| Compound | Case | Theory | Remark | Bader charge of Cl (ground state) [e] | Bader charge of Cl (with the core hole, counting its charge) [e] | Adsorbate's gain of Bader electrons with the core hole (which overstates the charge transfer) | Range of the initial-state Cl 2p3/2 shifts over the like atoms (highest less lowest) [eV] |
|---|---|---|---|---|---|---|---|
| clean α-Al2O3(0001) surface | Cl atom (in Cl2Hf; bonded to Hf, and to Al of the surface; one of 2 alike) of the adsorbed product of the step HfCl3* → HfCl2* + Cl* (earlier: HfCl4 dissociates at its bond to Cl), coverage 0.73 × 10¹⁴ cm⁻² | r2SCAN on r2SCAN+rVV10 geometries | the product may have lower forms | -0.71 | 0.04 | 0.24 | 0.06 |